Calculated properties

At the TASK on r2SCAN geometries level, fluorine-doped GeO2 in the rutile (P42/mnm) structure (F on 3.12% of O sites, 2.2×10²¹ F atoms per cm³) (periodic dopants in charge state q = 0, undoped lattice parameters from r2SCAN, w/o SOC) (remark: the same calculation in HSE06 missed its lab check) shows a conductivity effective mass along c (pristine host, rigid-band model, same electron density) of 0.505 m_0 and a Drude effective mass transverse to the c axis of the dopant-free host with the same number of electrons in rigid bands of 0.595 m_0.